Simulation summary

| formula | system | method | remark | ⁶⁷Zn NMR quadrupolar coupling parameter C_Q [MHz] |
|---|---|---|---|---|
| a-InGaZnO4 obtained at a quenching rate of 3 K ps⁻¹ | Zn atom (bonded to 4 O and 1 H; to 4 O without the defect; 1.94 Å from the defect) at an O vacancy holding one H (charge -1; as H on metal; the missing O was bonded to 1 In, 1 Ga and 2 Zn; nearest metals Zn at 1.6 Å, Zn at 1.9 Å, Ga at 2.2 Å, In at 2.6 Å and Ga at 3.0 Å) | LAK on r²SCAN geometries | such values missed their lab check; a learned potential made the glass; metals trap two of the electrons, and in HSE06 such forms are almost never as stable as charge +1 | 23.2 |